1. hexagonal V4GaC2P (P-6m2): PET-OMAD-S (machine-learned potential) c44 169.4 GPa, Poisson's ratio (Voigt–Reuss–Hill average) 0.239, v_L (polycrystal) 7.584 km/s, shear sound speed (polycrystalline) 4.439 km/s, Debye temperature from elastic wave velocities 655.0 K
2. trigonal MgAg2Te2 (P-3m1): PET-OMAD-S (machine-learned potential) c44 27.86 GPa, Poisson's ratio (Voigt–Reuss–Hill average) 0.338, v_L (polycrystal) 3.451 km/s, shear sound speed (polycrystalline) 1.709 km/s, Debye temperature from elastic wave velocities 197.1 K
3. rhombohedral KSnP (R3m): MACE-MPA-0 (machine-learned potential) c44 16.52 GPa, Poisson's ratio (Voigt–Reuss–Hill average) 0.238, v_L (polycrystal) 3.988 km/s, shear sound speed (polycrystalline) 2.338 km/s, Debye temperature from elastic wave velocities 249.7 K
4. cubic CdThF6 (Fm-3m): HISS c44 7.38 GPa, Poisson's ratio (Voigt–Reuss–Hill average) 0.357
5. cubic CaMgAgLa (F-43m): DFT-HSE06 c44 22.14 GPa, Poisson's ratio (Voigt–Reuss–Hill average) 0.279, v_L (polycrystal) 3.686 km/s, shear sound speed (polycrystalline) 2.039 km/s, Debye temperature from elastic wave velocities 219.9 K
6. Pd2AuCu (P4/mmm): MACE-MPA-0 (machine-learned potential) c44 85.02 GPa, Poisson's ratio (Voigt–Reuss–Hill average) 0.358, v_L (polycrystal) 3.977 km/s, shear sound speed (polycrystalline) 1.871 km/s, Debye temperature from elastic wave velocities 252.3 K
7. Mg2CdZnO4 (R3m): MACE-MPA-0 (machine-learned potential) c44 59.53 GPa, Poisson's ratio (Voigt–Reuss–Hill average) 0.301, v_L (polycrystal) 6.550 km/s, shear sound speed (polycrystalline) 3.493 km/s, Debye temperature from elastic wave velocities 526.6 K
8. trigonal ZrNb2WS8 (P3m1): rVV10 c44 5.34 GPa, Poisson's ratio (Voigt–Reuss–Hill average) 0.314